Simulation summary

Q: What does PBEsol give for LiAg2NbSe4 (lithium silver niobium selenide) [P-42m]?
A: The volume is 28.4 Å³ per atom.